According to r²SCAN ΔSCF, Ba on Hf's site next to interstitial Li in monoclinic HfO2 (P21/c) (charge -1, atom: Ba with 8 O at 2.37 to 3.28 Å, part of the defect) (remark: such values missed their lab check, which had only other elements) has a Ba 3d core-level binding energy shift relative to substitutional Ba on the Hf site in charge state -2 of 0.37 eV, an initial-state contribution to the Ba 3d core-level shift relative to substitutional Ba on the Hf site in charge state -2 of 0.36 eV and a final-state contribution to the Ba 3d core-level shift relative to Ba on the Hf site in charge state -2 of 0.01 eV.